Computed values

With r2SCAN, quasi-harmonic to first order, we obtain for Lu2Cu2O5 [Pna21] a mean linear thermal expansion coefficient at 300 K from r2SCAN of 5.1 ppm/°C, an average linear thermal expansion coefficient from 300 to 1000 K calculated with r2SCAN of 6.3 ppm/°C, a thermodynamic Gruneisen parameter γth at T = 300 K from the r2SCAN meta-GGA of 0.79 and a (∂P/∂T)_V at 300 K (r2SCAN) of 2.12 MPa/K.
With r2SCAN, quasi-harmonic to first order, we obtain for cubic LiNi3 [Pm-3m] a mean linear thermal expansion coefficient at 300 K from r2SCAN of 14.4 ppm/°C, an average linear thermal expansion coefficient from 300 to 1000 K calculated with r2SCAN of 15.8 ppm/°C, a thermodynamic Gruneisen parameter γth at T = 300 K from the r2SCAN meta-GGA of 1.76 and a (∂P/∂T)_V at 300 K (r2SCAN) of 6.11 MPa/K.
Calculations on tetragonal GeSi3S8 [P-4] with r2SCAN+rVV10, quasi-harmonic to first order yield a mean linear thermal expansion coefficient at 300 K from r2SCAN of 9.9 ppm/°C, an average linear thermal expansion coefficient from 300 to 1000 K calculated with r2SCAN of 10.8 ppm/°C, a thermodynamic Gruneisen parameter γth at T = 300 K from the r2SCAN meta-GGA of 0.55 and a (∂P/∂T)_V at 300 K (r2SCAN) of 0.85 MPa/K.
Calculations on hexagonal zinc monoxide (ZnO) [P6_3mc] with r2SCAN, quasi-harmonic to first order yield a mean linear thermal expansion coefficient at 300 K from r2SCAN of 3.8 ppm/°C, an average linear thermal expansion coefficient from 300 to 1000 K calculated with r2SCAN of 5.4 ppm/°C, a thermodynamic Gruneisen parameter γth at T = 300 K from the r2SCAN meta-GGA of 0.60 and a (∂P/∂T)_V at 300 K (r2SCAN) of 1.69 MPa/K. Measurements on ZnO (hexagonal, P63mc) find a linear thermal expansion coefficient of 4 10⁻⁶/K (single crystal, whisker). Measurements on ZnO (zincite, P63mc) find a Grüneisen parameter of 0.814 (298 K).
Calculations on orthorhombic LiTi2N3 [Cmcm] with r2SCAN, quasi-harmonic to first order yield a mean linear thermal expansion coefficient at 300 K from r2SCAN of 9.0 ppm/°C, an average linear thermal expansion coefficient from 300 to 1000 K calculated with r2SCAN of 11.1 ppm/°C, a thermodynamic Gruneisen parameter γth at T = 300 K from the r2SCAN meta-GGA of 1.39 and a (∂P/∂T)_V at 300 K (r2SCAN) of 3.61 MPa/K.
With r2SCAN, quasi-harmonic to first order, we obtain for tetragonal Ni3Sb [I4/mmm] a mean linear thermal expansion coefficient at 300 K from r2SCAN of 13.4 ppm/°C, an average linear thermal expansion coefficient from 300 to 1000 K calculated with r2SCAN of 14.0 ppm/°C, a thermodynamic Gruneisen parameter γth at T = 300 K from the r2SCAN meta-GGA of 2.26 and a (∂P/∂T)_V at 300 K (r2SCAN) of 7.11 MPa/K.
Calculations on orthorhombic Ca2In2O5 [Pnma] with r2SCAN, quasi-harmonic to first order yield a mean linear thermal expansion coefficient at 300 K from r2SCAN of 8.4 ppm/°C, an average linear thermal expansion coefficient from 300 to 1000 K calculated with r2SCAN of 9.7 ppm/°C, a thermodynamic Gruneisen parameter γth at T = 300 K from the r2SCAN meta-GGA of 1.09 and a (∂P/∂T)_V at 300 K (r2SCAN) of 2.60 MPa/K.
With r2SCAN, quasi-harmonic to first order, we obtain for trirutile-type Al2TeO6 a mean linear thermal expansion coefficient at 300 K from r2SCAN of 4.7 ppm/°C, an average linear thermal expansion coefficient from 300 to 1000 K calculated with r2SCAN of 6.6 ppm/°C, a thermodynamic Gruneisen parameter γth at T = 300 K from the r2SCAN meta-GGA of 1.10 and a (∂P/∂T)_V at 300 K (r2SCAN) of 3.10 MPa/K.
With r2SCAN+rVV10, quasi-harmonic to first order, we obtain for cubic LiBiSe2 [Fd-3m] a mean linear thermal expansion coefficient at 300 K from r2SCAN of 28.2 ppm/°C, a thermodynamic Gruneisen parameter γth at T = 300 K from the r2SCAN meta-GGA of 2.09 and a (∂P/∂T)_V at 300 K (r2SCAN) of 3.49 MPa/K.
Calculations on rhombohedral La6IrO12 [R-3] with r2SCAN, quasi-harmonic to first order yield a mean linear thermal expansion coefficient at 300 K from r2SCAN of 8.7 ppm/°C, an average linear thermal expansion coefficient from 300 to 1000 K calculated with r2SCAN of 9.6 ppm/°C, a thermodynamic Gruneisen parameter γth at T = 300 K from the r2SCAN meta-GGA of 1.54 and a (∂P/∂T)_V at 300 K (r2SCAN) of 3.32 MPa/K.
Calculations on YVO4 [I41/amd] with r2SCAN, quasi-harmonic to first order yield a mean linear thermal expansion coefficient at 300 K from r2SCAN of 3.5 ppm/°C, an average linear thermal expansion coefficient from 300 to 1000 K calculated with r2SCAN of 4.6 ppm/°C, a thermodynamic Gruneisen parameter γth at T = 300 K from the r2SCAN meta-GGA of 0.62 and a (∂P/∂T)_V at 300 K (r2SCAN) of 1.43 MPa/K. Measurements on it find a linear thermal expansion coefficient of 7.3 10⁻⁶/K.
With r2SCAN, quasi-harmonic to first order, we obtain for rhombohedral Ru9Pd7As48 [R-3] a mean linear thermal expansion coefficient at 300 K from r2SCAN of 7.6 ppm/°C, an average linear thermal expansion coefficient from 300 to 1000 K calculated with r2SCAN of 8.1 ppm/°C, a thermodynamic Gruneisen parameter γth at T = 300 K from the r2SCAN meta-GGA of 1.38 and a (∂P/∂T)_V at 300 K (r2SCAN) of 2.72 MPa/K.